Computed values

## ZrW2MoN2 (P4mm), (110) surface, 8.5 Å film
rev-vdW-DF2 results
WF: 4.2 eV